First-principles data

At the a dielectric-dependent hybrid + SOC level, KNbO3/AgNbO3 on BaHf0.25Ti0.75O3(001) shows a valence band offset of KNbO<sub>3</sub> with respect to AgNbO<sub>3</sub> of -0.611 eV, a calculated energy gap of KNbO<sub>3</sub> of 2.82 eV and a calculated energy gap of AgNbO<sub>3</sub> of 2.21 eV.
According to a dielectric-dependent hybrid + SOC, KNbO3/KTaO3 on SrTiO3(001) has a valence band offset of KNbO<sub>3</sub> with respect to KTaO<sub>3</sub> of 0.199 eV, a calculated energy gap of KNbO<sub>3</sub> of 2.98 eV and a calculated energy gap of KTaO<sub>3</sub> of 3.85 eV.
According to HSE06 + SOC, GaN/Al0.25Ga0.75N on GaN(10−10) (remark: this method failed a lab check: barrier for holes) has a valence band offset of GaN with respect to Al<sub>0.25</sub>Ga<sub>0.75</sub>N of 0.155 eV.
At the a dielectric-dependent hybrid + SOC level, the LaGaO<sub>3</sub>/KSbO<sub>3</sub> heterojunction on a (001) LaGaO<sub>3</sub> substrate shows a valence band offset of LaGaO<sub>3</sub> with respect to KSbO<sub>3</sub> of 0.419 eV, a calculated energy gap of LaGaO<sub>3</sub> of 5.82 eV and a calculated energy gap of KSbO<sub>3</sub> of 1.60 eV.
According to HSE06 + SOC, Ge/Al0.5Ga0.5As0.5P0.5 on GaAs(110) has a valence band offset of Ge with respect to Al<sub>0.5</sub>Ga<sub>0.5</sub>As<sub>0.5</sub>P<sub>0.5</sub> of 1.07 eV, a calculated energy gap of Ge of 0.711 eV and a calculated energy gap of Al<sub>0.5</sub>Ga<sub>0.5</sub>As<sub>0.5</sub>P<sub>0.5</sub> of 1.98 eV.
According to HSE06 + SOC, ZnTe/InAs0.5P0.5 on InAs0.3125P0.6875(110) has a valence band offset of ZnTe with respect to InAs<sub>0.5</sub>P<sub>0.5</sub> of 0.199 eV, a calculated energy gap of ZnTe of 2.01 eV and a calculated energy gap of InAs<sub>0.5</sub>P<sub>0.5</sub> of 0.838 eV.
At the HSE06 + SOC level, the Al<sub>x</sub>Ga<sub>1−x</sub>N (x = 0.875)/GaN heterojunction on a (0001) GaN substrate (remark: this method failed a lab check: barrier for holes) shows a valence band offset of Al<sub>0.875</sub>Ga<sub>0.125</sub>N with respect to GaN of -0.474 eV.
At the HSE06 + SOC level, the GaP/ZnS heterojunction on a (110) ZnS substrate shows a valence band offset of GaP with respect to ZnS of 1.20 eV, a calculated energy gap of GaP of 2.04 eV and a calculated energy gap of ZnS of 3.39 eV. As measured, the interface of ZnS with GaP has a valence band offset of 0.83 eV (GaP's edge is the higher).
According to HSE06 + SOC, the In<sub>0.125</sub>Al<sub>0.3125</sub>Ga<sub>0.5625</sub>As/ZnSe<sub>1−x</sub>Te<sub>x</sub> (x = 0.125) heterojunction on a (110) Ge substrate has a valence band offset of In<sub>0.125</sub>Al<sub>0.3125</sub>Ga<sub>0.5625</sub>As with respect to ZnSe<sub>0.875</sub>Te<sub>0.125</sub> of 0.617 eV, a calculated energy gap of In<sub>0.125</sub>Al<sub>0.3125</sub>Ga<sub>0.5625</sub>As of 1.58 eV and a calculated energy gap of ZnSe<sub>0.875</sub>Te<sub>0.125</sub> of 2.08 eV.
At the HSE06 + SOC level, the AlN/In<sub>x</sub>Al<sub>1−x</sub>N (x = 0.0625) heterojunction on a (0001) GaN substrate (remark: this method failed a lab check: barrier for holes) shows a valence band offset of AlN with respect to In<sub>0.0625</sub>Al<sub>0.9375</sub>N of 0.0409 eV.
At the HSE06 + SOC level, MgSe/In0.625Al0.375P on In0.3125Ga0.6875As(110) shows a valence band offset of MgSe with respect to In<sub>0.625</sub>Al<sub>0.375</sub>P of -1.22 eV, a calculated energy gap of MgSe of 3.50 eV and a calculated energy gap of In<sub>0.625</sub>Al<sub>0.375</sub>P of 2.10 eV.
According to HSE06 + SOC, the Al<sub>x</sub>Ga<sub>1−x</sub>N (x = 0.625)/AlN heterojunction on a (10−10) Al<sub>0.5625</sub>Ga<sub>0.4375</sub>N substrate (remark: this method failed a lab check: barrier for holes) has a valence band offset of Al<sub>0.625</sub>Ga<sub>0.375</sub>N with respect to AlN of 0.367 eV.
At the HSE06 + SOC level, the Ge/GaAs<sub>1−x</sub>P<sub>x</sub> (x = 0.5) heterojunction on a (110) GaAs substrate shows a valence band offset of Ge with respect to GaAs<sub>0.5</sub>P<sub>0.5</sub> of 0.745 eV, a calculated energy gap of Ge of 0.711 eV and a calculated energy gap of GaAs<sub>0.5</sub>P<sub>0.5</sub> of 1.64 eV.
According to HSE06 + SOC, the AlN/Al<sub>x</sub>Ga<sub>1−x</sub>N (x = 0.625) heterojunction on a (0001) Al<sub>0.625</sub>Ga<sub>0.375</sub>N substrate (remark: this method failed a lab check: barrier for holes) has a valence band offset of AlN with respect to Al<sub>0.625</sub>Ga<sub>0.375</sub>N of -0.196 eV.
At the a dielectric-dependent hybrid + SOC level, the CaSnO<sub>3</sub>/PbTiO<sub>3</sub> heterojunction on a (001) SrTiO<sub>3</sub> substrate shows a valence band offset of CaSnO<sub>3</sub> with respect to PbTiO<sub>3</sub> of -1.86 eV, a calculated energy gap of CaSnO<sub>3</sub> of 5.19 eV and a calculated energy gap of PbTiO<sub>3</sub> of 2.41 eV.
At the HSE06 + SOC level, the Zn<sub>0.9375</sub>Cd<sub>0.0625</sub>S<sub>0.25</sub>Se<sub>0.75</sub>/In<sub>x</sub>Al<sub>1−x</sub>P (x = 0.25) heterojunction on a (110) GaAs<sub>0.5</sub>P<sub>0.5</sub> substrate shows a valence band offset of Zn<sub>0.9375</sub>Cd<sub>0.0625</sub>S<sub>0.25</sub>Se<sub>0.75</sub> with respect to In<sub>0.25</sub>Al<sub>0.75</sub>P of -0.222 eV, a calculated energy gap of Zn<sub>0.9375</sub>Cd<sub>0.0625</sub>S<sub>0.25</sub>Se<sub>0.75</sub> of 2.42 eV and a calculated energy gap of In<sub>0.25</sub>Al<sub>0.75</sub>P of 2.16 eV.